compound	symmetry	method	result
FrNbTe3	P63mc	r2SCAN+rVV10	permittivity at 633 nm (ε1) 2.1; permittivity at 633 nm (ε2) 6.7
Ca3BiP	R-3c	r2SCAN+rVV10	mean Bader basin volume (Ca) 16.2 Å³; mean Bader basin volume (Bi) 66.6 Å³; mean Bader basin volume (P) 40.0 Å³
CdPaPuO6	P42nm	r2SCAN+U	net moment 0.33 μB/atom
Rh3In2S2	R-3m	r²SCAN	states at the Fermi level per eV per atom of its element (Rh 4d) 0.56; states at the Fermi level per eV per atom of its element (In 5s) 0.15; states at the Fermi level per eV per atom of its element (In 5p) 0.33; states at the Fermi level per eV per atom of its element (S 3p) 0.21